DFT results

## Pt2S3Se (Pm)
HSE06 results
computed band gap: 0.91 eV

## InTaF6 (Fm-3m)
r²SCAN results
hole mass (harmonic mean over directions): 1.206 m_e